Computed values

According to DFT (PBEsol), Hf2ZrCr2N5 (R-3m) has a lattice constant a of 3.118 Å and a lattice constant c of 36.87 Å.

At the DFT (r2SCAN) level, YCuF6 (R-3) shows a lattice constant a of 5.180 Å and a lattice constant c of 14.19 Å.

According to DFT (r2SCAN), SnGe11 (Pmm2) has a lattice constant a of 4.064 Å, a lattice constant b of 12.21 Å and a lattice constant c of 5.749 Å.

At the r2SCAN+D3(BJ) level, ordered InSe0.75S0.25 (Pmm2) shows a lattice constant a of 3.985 Å, a lattice constant b of 16.77 Å and a lattice constant c of 6.900 Å.

At the DFT (r2SCAN) level, N substituting for C (site 2 of 2) in Si7C4Ge3 (R3) (6.25% N) shows a lattice constant a of 9.046 Å, a lattice constant c of 8.411 Å, a mean distance from the doped site to its 4 nearest neighbours of 1.976 Å and a change in volume per atom of -0.361 %.

According to DFT (r2SCAN), Pd5Zn4Al (P4/mmm) has a lattice constant a of 3.063 Å, a lattice constant c of 14.90 Å, a density of 9.748 g/cm³, a mean distance to the nearest neighbour of 2.620 Å and a shortest distance between two atoms of 2.609 Å.

According to DFT (r2SCAN), CaMgS2 (Pmmn) has a lattice constant a of 3.848 Å, a lattice constant b of 4.884 Å, a lattice constant c of 9.160 Å, a density of 2.479 g/cm³, a mean distance to the nearest neighbour of 2.521 Å and a mean distance from Mg to its 5 nearest neighbours of 2.480 Å.

At the DFT (r2SCAN) level, Nb3Ru4Al (P4/mmm) shows a lattice constant a of 3.083 Å, a lattice constant c of 12.81 Å, a density of 9.683 g/cm³, a mean distance to the nearest neighbour of 2.684 Å and a shortest distance between two atoms of 2.647 Å.

At the DFT (r2SCAN) level, Ba2TiPbO6 (Fm-3m) shows a lattice constant a of 8.277 Å.

According to DFT (PBEsol), BaS (R-3m) (under +0.8% of biaxial strain in the (111) plane) has a lattice constant a of 4.521 Å and a lattice constant c of 10.90 Å.

At the DFT (r2SCAN) level, a Bi substitutional on Se in SnSe (I4/mmm) (1/18 substitution) shows a lattice constant a of 4.265 Å, a lattice constant c of 12.88 Å, a mean distance from the doped site to its 5 nearest neighbours of 3.095 Å and a change in volume per atom of -1.444 %.

At the DFT (PBEsol) level, a (110) film of ScPt2In (about 7 Å thick) shows a lattice constant a of 4.858 Å, a lattice constant b of 5.865 Å, a mean distance to the nearest neighbour of 2.751 Å and a height between the outermost atoms of 5.274 Å.